Simulation summary

Cr3WO12 (Pm, No. 6), +3.6% biaxial strain parallel to (001), zero out-of-plane strain by rev-vdW-DF2 → calculated energy gap 0.97 eV
NbTaLi2O6 (P4/mmm, No. 123) by SevenNet-0 (machine-learned potential) → lowest ω_opt(Γ) (< 0 if imaginary) -259.2 cm-1
MoTiN2 (P-6m2, No. 187), uniaxial strain ε = +2.4% along [1-100] by DFT (PBE) → ⟨ε_⊥⟩ -0.611 %
Co3Fe (Cmmm, No. 65), -2.4% (001) biaxial strain by DFT (PBEsol) (remark: doubtful) → N(E) within ~0.2 eV of E_F 1.023 states/eV per atom, spin polarization P close to the Fermi level -61.75 %